First-principles data

Within r2SCAN+SOC, the (010) surface plane of PtIr5 in Cmmm, #65 (5.8 Å film) (remark: doubtful: it includes the strain energy of another functional's geometry) is found to have a surface energy of 3.18 J/m2.
Within vdW-DF3-opt2, the (100) surface plane of Ag2FeLa5 in Pbam, #55 (9.1 Å film) (remark: doubtful: it includes the strain energy of another functional's geometry) is found to have a surface energy of 0.78 J/m2.
The (100) surface plane of SnIr2U2 in P4/mbm, #127 (11.4 Å film) was studied in DFT-LDA (remark: doubtful: it includes the strain energy of another functional's geometry), where its surface energy equals 2.07 J/m2.
Within mBEEF, the (010) surface plane of Y3Si in Pnma, #62 (13.6 Å film) (remark: doubtful: it includes the strain energy of another functional's geometry) is found to have a surface energy of 1.08 J/m2.
The (0001) surface plane of Mo6Nb in R-3m, #166 (19.1 Å film) was studied in r²SCAN, where its surface energy equals 3.35 J/m2.
The (10-10) surface plane of C14 Laves phase Re2Lu (9.2 Å film) was studied in PET-OMat-S (machine-learned potential), where its surface energy equals 2.22 J/m2.
Within GGA-PBEsol, the (001) surface plane of Al2CuAu6 in Fmmm, #69 (12.4 Å film) is found to have a surface energy of 1.18 J/m2.
Within PET-MAD-S 1.6 (machine-learned potential), the (11-20) surface of WTiSi2C4 in P3m1 (6.3 Å film) is found to have a surface energy of 2.22 J/m2.
The (100) surface of PdAu4Ag4 in I4/mmm (8.6 Å film) was studied in r²SCAN, where its surface energy equals 1.20 J/m2.
The (11-20) surface plane of AlAuNb in P-6m2, #187 (10.9 Å film) was studied in HSE12s (remark: doubtful: it includes the strain energy of another functional's geometry), where its surface energy equals 1.79 J/m2.
The (001) surface of PtPd8Sn2 in Immm (17.8 Å film) was studied in HSE (remark: doubtful: it includes the strain energy of another functional's geometry), where its surface energy equals 1.41 J/m2.
Within HSE, the (110) surface plane of CuCa3N2O in P4/mmm, #123 (12.3 Å film) (remark: doubtful: it includes the strain energy of another functional's geometry) is found to have a surface energy of 0.63 J/m2.